With r2SCAN+rVV10, we obtain for a-SiC$_9$ (3.299 g/cc) (remark: a learned potential made the glass; the glass is under strong stress; this method failed its lab check; its conductivities tend to be low) a κ$_{AF}$(100 K) of 0.397 W/m·K, a κ$_{AF}$(150 K) of 0.751 W/m·K, a κ$_{AF}$(200 K) of 1.11 W/m·K, a κ$_{AF}$(250 K) of 1.45 W/m·K, a κ$_{AF}$(400 K) of 2.17 W/m·K and a κ$_{AF}$(500 K) of 2.45 W/m·K.

Calculations on amorphous Fe51Co34Ta15 with r²SCAN (remark: a learned potential made the glass; some cells are partly ordered) yield a ρ of 10.1 g/cc.

With a learned potential, we obtain for a-Si–Mg–Sc–O–N (28.6 at.% Si, 6.1 at.% Mg, 3.4 at.% Sc, 48.9 at.% O and 13 at.% N) a ρ of 2.649 g/cc, an atomic density (N) of 77.090 atoms/nm³ and a mean coordination of the cations of 4.247.

With r2SCAN+rVV10, we obtain for a-GeTeSe (atomic ratio Ge:Te:Se = 26:39:35) (remark: a learned potential made the glass; this method failed its lab check; its conductivities tend to be low) a κ$_{AF}$(100 K) of 0.120 W/m·K, a κ$_{AF}$(150 K) of 0.125 W/m·K, a κ$_{AF}$(200 K) of 0.127 W/m·K, a κ$_{AF}$(250 K) of 0.128 W/m·K, a κ$_{AF}$(400 K) of 0.129 W/m·K and a κ$_{AF}$(500 K) of 0.130 W/m·K.

Calculations on amorphous Ge25Se63Te12 with r2SCAN+rVV10 (remark: a learned potential made the glass) yield a ρ of 4.37 g/cc.

Calculations on a-Zn–Ge–O (32.7 at.% Zn, 11.5 at.% Ge and 55.8 at.% O) with r²SCAN (remark: a learned potential made the glass) yield a low-frequency dielectric constant of 11.096.

With r2SCAN+rVV10, we obtain for a-Si–Y–Al–B–O (15.8 at.% Si, 9.6 at.% Y, 8.8 at.% Al, 2.6 at.% B and 63.2 at.% O) (remark: a learned potential made the glass) a harmonic heat capacity at 100 K of 0.231 J/(g K), a harmonic heat capacity at 150 K of 0.362 J/(g K), a harmonic heat capacity at 200 K of 0.469 J/(g K), a harmonic heat capacity at 250 K of 0.556 J/(g K), a harmonic heat capacity at 300 K of 0.626 J/(g K) and a harmonic heat capacity at 400 K of 0.728 J/(g K).

Calculations on a-Ta–Ga–Zn–O (17.9 at.% Ta, 8.9 at.% Ga, 7.6 at.% Zn and 65.6 at.% O) with r2SCAN+rVV10 (remark: a learned potential made the glass) yield a Cahill minimum lattice thermal conductivity at 300 K of 0.84 W/m·K, a Cahill–Pohl κ$_{min}$ in the high-temperature limit of 0.92 W/m·K, a longitudinal acoustic velocity of 4.43 km/s and a shear wave velocity of 2.37 km/s.

With r2SCAN+rVV10, we obtain for a-GeS (atomic ratio Ge:S = 38:62) (remark: a learned potential made the glass) a harmonic heat capacity at 100 K of 0.273 J/(g K), a harmonic heat capacity at 150 K of 0.359 J/(g K), a harmonic heat capacity at 200 K of 0.413 J/(g K), a harmonic heat capacity at 250 K of 0.447 J/(g K), a harmonic heat capacity at 300 K of 0.468 J/(g K) and a harmonic heat capacity at 400 K of 0.491 J/(g K).

Calculations on amorphous Si49Sr30La11Mg10 oxide with a learned potential yield a ρ of 3.657 g/cc, an atomic density (N) of 67.975 atoms/nm³ and a mean coordination of the cations of 5.327.

Calculations on a-GeSbTeSe (atomic ratio Ge:Sb:Te:Se = 22:10:29:39) with r2SCAN+rVV10 (remark: a learned potential made the glass) yield a harmonic heat capacity at 100 K of 0.192 J/(g K), a harmonic heat capacity at 150 K of 0.222 J/(g K), a harmonic heat capacity at 200 K of 0.237 J/(g K), a harmonic heat capacity at 250 K of 0.245 J/(g K), a harmonic heat capacity at 300 K of 0.249 J/(g K) and a harmonic heat capacity at 400 K of 0.254 J/(g K).

With r2SCAN+rVV10, we obtain for a-SbTeSe (atomic ratio Sb:Te:Se = 36:31:33) (remark: a learned potential made the glass; this method failed its lab check; its conductivities tend to be low) a diffuson thermal conductivity (Allen-Feldman) at 300 K of 0.165 W/m·K and a heat diffusivity at 300 K of 0.135 mm²/s.

With HSE, we obtain for interstitial Mg in amorphous Ta2O5 (mean over sites) (remark: this method failed its lab check; a learned potential made the glass; the carrier often lies away from the defect) a (2+/1+) CTL above the VBM of 4.32 eV, a (2+/1+) CTL below the CBM of 0.57 eV, a (1+/0) CTL above the VBM of 4.39 eV, a (1+/0) CTL below the CBM of 0.50 eV, a (2+/0) CTL above the VBM of 4.35 eV and a (2+/0) CTL below the CBM of 0.53 eV.

Calculations on a-Hf–Ti–O (24.7 at.% Hf, 8.7 at.% Ti and 66.7 at.% O) with r²SCAN (remark: a learned potential made the glass) yield a low-frequency dielectric constant of 21.763.

With r2SCAN+rVV10, we obtain for a-Zr–Hf–O (28.7 at.% Zr, 4.7 at.% Hf and 66.7 at.% O) (remark: a learned potential made the glass; this method failed its lab check; its conductivities tend to be low) a κ$_{AF}$(100 K) of 0.466 W/m·K, a κ$_{AF}$(150 K) of 0.673 W/m·K, a κ$_{AF}$(200 K) of 0.822 W/m·K, a κ$_{AF}$(250 K) of 0.926 W/m·K, a κ$_{AF}$(400 K) of 1.09 W/m·K and a κ$_{AF}$(500 K) of 1.14 W/m·K.

With r2SCAN+rVV10, we obtain for a-Ti–Nb–Si–La–O (22.4 at.% Ti, 6.5 at.% Nb, 2 at.% Si, 1.6 at.% La and 67.5 at.% O) (remark: a learned potential made the glass) a ρ of 4.09 g/cc.